| Formula | Space group | System | Method | Remark | Result |
|---|---|---|---|---|---|
| Mn2Pt5Zn | - | (100) film, about 8 Å thick ({110} on the underlying cubic axes), with Fe for the outermost Mn | PBEsol | - | mean density of states in a window of roughly ±0.2 eV centred on EF 0.713 states/eV per atom; DOS spin polarization near EF 0.17 %; highest spin moment of any atom 3.740 μB |
| TiMo₃Se₃Te₅ | P1 | neutral Ti on the Mo site (next to 1 Se and 5 Te), 24-atom supercell | LDA | - | mean density of states in a window of roughly ±0.4 eV centred on EF 0.662 states/eV per atom |
| Cu₂TeSe₃ | Cc | (010) face, thickness t = 11.4 Å | PBEsol | - | E_surf 0.20 J m⁻² |
| Tl₂PdCuF₆ | I4/mmm | - | WC | - | mean density of states in a window of roughly ±0.4 eV centred on EF 0.297 states/eV per atom |
| SrGe2As2 | - | neutral Sr vacancy in a sheet, 35-atom cell | HSE06 | - | ionization energy 4.95 eV |
| Fe₅Ni₇ | C2/m | (100) face, thickness t = 15.8 Å | WC | doubtful: it includes the strain energy of another functional's geometry | E_surf 2.90 J m⁻² |
| SrAgSi | I4̄m2 | substitutional Pd impurity at the Ag site, 1-in-10 replacement | r²SCAN | - | substitution energy E_sub -0.95 eV |
| Ir₂Cu₃Al₃ | P3m1 | (112̄0) face, thickness t = 8.3 Å | SevenNet-0 (machine-learned potential) | - | E_surf 1.32 J m⁻² |